DFT results

Compound & Space group & Functional & Orientation-averaged dn/dp [10⁻³ per GPa] & max. stress optical coefficient (SOC) [per TPa] & Largest longitudinal-mode acousto-optic figure of merit [10⁻¹⁵ s³/kg] & max. Brillouin FOM (n⁷p²/ρv) [10⁻⁹ m² s/kg] \\
\hline
Fr2LiVO4 & Cmc21 & r2SCAN+rVV10 & 17.95 & 5.75 & 19.76 & 199 \\
Ag3CuI3Br & No. 160 & r2SCAN+rVV10 & 18.59 & 146.4 & 58.77 & 982.7 \\
LiZnPO4 & R3 & r2SCAN+rVV10 & 2.16 & 5.56 & 0.47 & 28.0 \\
KInO2 & No. 166 & r2SCAN+rVV10 & -1.31 & 4.6 & 1.51 & 35.7 \\